First-principles data

At the rev-vdW-DF2//r2SCAN+rVV10 level, the removal of one surface atom as CO2(g) on diamond(100)-(2×1), with one H on each dimer atom, after adsorbing 2.0 O per nm² (1.01 nm² slab cell) (remark: not checked against measurements; a rebuilt layer, which a real surface needn't reach; an upper bound) shows an energy of removal at the most favourable site found, using surface ligands where any are needed of 1.96 eV.

According to RPBE on r2SCAN geometries, K on the Si site (K_Si) in trinickel silicide [Pm-3m] (Δμ_i ≤ 0 and vacancy E_f ≥ 0 as the only bounds on the rich limits, no limits from other compounds) (remark: not checked against measurements) has a defect formation energy of dissolved K, Ni-rich chemical potentials, bulk K reference of 4.95 eV and a defect formation energy of dissolved K, Si-rich chemical potentials, bulk K reference of 6.65 eV.

According to GGA-PBEsol, the band of the umbrella of CH3 bonded to Si (one mode per cell) at the reacting site after the step SiH3CH3(g) → SiH3* + CH3* (at the two atoms of one dimer (bare Si and bare Ge)) on Si(001)-2×1 with all other surface sites capped by H (2.4 nm² per periodic cell) (remark: not checked against measurements; the product may have lower forms) has an infrared intensity I_⊥ (per cell, field perpendicular to the surface plane) of 7.5 km/mol.

According to optB88-vdW//rev-vdW-DF2, the reaction Cu(P(CH3)3)(Cp)* → Cu(Cp)* + P(CH3)3* on Al-terminated θ-CuAl2(001) precovered with 6.6 CH3 per nm² (slab cell with a surface area of 1.83 nm²) (remark: the same calculation in rev-vdW-DF2 missed its lab check on clean surfaces' barriers; the surface itself rearranges; the layer rearranges into a higher form than its reference, and a lower one may exist; it binds differently on the clean surface) has a coverage-induced shift of the transition-state energy from its clean-surface value, both relative to the gas phase of 1.51 eV.